Simulation summary

Compound; Space group; Functional; Remark; Mixing energy relative to VCoGe and WCoGe in the Pnma structure [meV/atom]
vanadium tungsten cobalt germanide VWCo₂Ge₂; No. 31; BLYP; doubtful: it includes the strain energy of another functional's geometry; -2.469